First-principles data

an ordered Ga₀.₂Al₀.₈As(010) slab (Imm2) (thickness t = 10.1 Å) was studied in HSE06@PBE, where its IP equals 5.6 eV.
Within PBEsol+D3, a sheet of Sb2S2BrI (Pmn21) (2 layers) is found to have an IP of 5.7 eV.
The (11-20) surface of SrCd2Sb2 (P-3m1) (4.8 Å film) was studied in DFT (PBE), where its IP equals 4.5 eV.
A sheet of 1T-HfS2 (P-3m1) (5 layers) was studied in r2SCAN+rVV10, where its IP equals 6.5 eV.